Computed values

crystal	case	functional	remark	conduction-band minimum (CBM) located 0.53 of the way from Γ to K, measured from the upper-surface vacuum level [eV]	layer 1 character of the conduction-band minimum (bottom layer = 1) [%]	layer 2 character of the conduction-band minimum (bottom layer = 1) [%]	layer 3 character of the conduction-band minimum (bottom layer = 1) [%]	layer 4 character of the conduction-band minimum (bottom layer = 1) [%]	layer 5 character of the conduction-band minimum (bottom layer = 1) [%]
5-layer stack of WS2 in AbA CaC AcA CaC AcA stacking	bottom-up stacking notation, uppercase anions	r2SCAN+rVV10	not checked against measurements	-4.096	4	21	35	29	10